Simulation summary

According to r2SCAN, the V-Ru compound V2Ru3 (space group I4/mmm) has a states at the Fermi level per eV per atom of its element (V 3d) of 0.95 and a states at the Fermi level per eV per atom of its element (Ru 4d) of 0.51.
According to r2SCAN, La5GaSn2 (space group I4/mcm) has a states at the Fermi level per eV per atom of its element (La 5d) of 0.95, a states at the Fermi level per eV per atom of its element (La 4f) of 0.076, a states at the Fermi level per eV per atom of its element (Ga 4s) of 0.019, a states at the Fermi level per eV per atom of its element (Ga 4p) of 0.30, a states at the Fermi level per eV per atom of its element (Sn 5s) of 0.017 and a states at the Fermi level per eV per atom of its element (Sn 5p) of 0.19.
At the r2SCAN level, Y5Pd2Au (space group I4/mcm) shows a magnetic moment of 0.08 μB per atom.
According to r2SCAN, LiZrSe2 (space group P-3m1) has a unscreened plasma energy of free electrons of 4.01 eV, a least unscreened plasma energy over polarisations of 1.69 eV, a lowest plasmon of 1.59 eV, an interband onset of 0.58 eV, a width of clear window above plasmon of 0.28 eV and a sunlight absorbed by an opaque piece of 62 %.